First-principles data

L12 NiFe3 by DFT-PBE (remark: doubtful: the cell is unstable against strain in DFT) -> elastic constant C11 146.4 GPa, elastic constant C12 166.7 GPa, elastic constant C44 64.59 GPa
NbBiSr2O6 (P4/mmm) by DFT-PBE -> volume 15.8 Å³/atom
ordered Mg0.2Zn0.8O (P3m1), +2% [1-100] uniaxial strain by rigid-ion Morse (force field) -> volume 11.7 Å³/atom
GaAl6SbAs6 (Imm2) by PBE+D3 -> computed band gap 0.96 eV
VTi (Cmmm) by WC -> density of states within about 0.2 eV of the Fermi level 2.070 states/eV per atom, mean Fermi velocity 2.962 10⁵ m/s
AlSc5N6 (C2/m), -0.5% [100] uniaxial strain by DFT-PBE -> lattice constant a 9.895 Å, lattice constant b 4.486 Å, lattice constant c 6.293 Å, density 4.202 g/cm³, mean distance to the nearest neighbour 2.183 Å, shortest distance from Sc to its first shell of neighbours 2.201 Å
Zr3PbO4F6 (Fm-3m), 12 GPa by HSE06@PBE -> computed smallest direct gap 4.780 eV
FeAg2F4 (P4_122) by PBE+U -> net moment 0.57 μB/atom